[HSE06 hybrid DFT] wurtzite AlN (space group P63mc), Sc on Al's site next to interstitial N, charge +1, spin 1, about Cs symmetry, nucleus: Al with 4 N at 1.86 to 1.94 Å, 4.41 Å from the atom with the most spin: quadrupole coupling eQVzz/h of ²⁷Al = -4.46 MHz, field-gradient asymmetry η = 0.73, net spin on the atom (in its Voronoi cell) = 0.003 electrons, net s spin on the atom (in its PAW sphere) = 0.001 electrons, net p spin on the atom (in its PAW sphere) = 0.001 electrons, net d spin on the atom (in its PAW sphere) = 0.001 electrons